Cu6TaTi2 in P6/mmm / EAM (force field) / second-order elastic constant C44: 28.05 GPa / VRH Poisson's ratio: 0.328 / vL (polycrystal): 4.570 km s⁻¹ / shear sound speed (polycrystalline): 2.313 km s⁻¹ / elastic Debye temperature θD: 321.1 K
TcP3 in Pnma, (010) slab, d_slab = 4.6 Å / DFT (LDA) / vacuum work function: 4.3 eV
Mg5Ni in P4/mmm, (110) surface, 8.8 Å film / DFT-PBEsol / vacuum work function: 3.7 eV
Ag2CrGaF8 in Cmmm, (010) surface, 11.4 Å film / r²SCAN+rVV10 / ionization potential (IP): 6.8 eV